Task: estimate the r2SCAN+rVV10 result for C10H6N4O4 (space group P21/c).
Answer: hole mass (along b) 2.2 m_e and hole mass (along a) 10 m_e

Task: estimate the r2SCAN result for Cu2DySi2 (space group I4/mmm, no. 139).
Answer: plasma frequency 5.07 eV, rms Fermi velocity 8.08 ×10⁵ m/s, resistivity times mean free path 15.9 ×10⁻¹⁶ Ω m², lowest plasma frequency 5.03 eV, highest plasma frequency 5.09 eV and resistivity times mean free path along best axis 14.2 ×10⁻¹⁶ Ω m²

Task: estimate the r2SCAN+rVV10 result for Ag2GeSSe2 (space group Cmc2_1, no. 36).
Answer: distance to the next valence band 0.19 eV

Task: estimate the r2SCAN result for Cu5MgPd6 (space group Cmmm, no. 65).
Answer: colour CIELAB (L*) 82, colour CIELAB (a*) 0.00, colour CIELAB (b*) 4 and colour CIELAB (C*) 4

Q: What does r2SCAN give for Cu2S4Ti (space group Imma, no. 74)?
A: The mean Bader basin volume (Cu) is 12.3 Å³, the mean Bader basin volume (Ti) is 8.8 Å³ and the mean Bader basin volume (S) is 22.8 Å³.

Q: What does r2SCAN give for Mn2Ni5Zn2 (space group C2/m, no. 12)?
A: The mean Bader charge (Mn) is 0.63 e, the mean Bader charge (Ni) is -0.32 e and the mean Bader charge (Zn) is 0.18 e.

Task: estimate the r2SCAN+rVV10 result for C12H8Cl2N2 (space group P21/c).
Answer: mean Bader basin volume (C) 10.3 Å³, mean Bader basin volume (H) 6.0 Å³, mean Bader basin volume (N) 13.1 Å³ and mean Bader basin volume (Cl) 28.1 Å³

Task: estimate the r2SCAN+rVV10 result for Cl6Cs3NaRb2 (space group C2/m, no. 12).
Answer: quadrupole coupling size (Na) 0.428 MHz and highest NQR line (Na) 0.223 MHz